First-principles data

DFT (LDA) predicts that pyrite-type FeTe2 [Pa-3] has a ΔEf of -0.31 eV per atom. Experiment gives FeTe2 (ε, Pnnm) a formation enthalpy of -17.3 kcal/mol (298 K).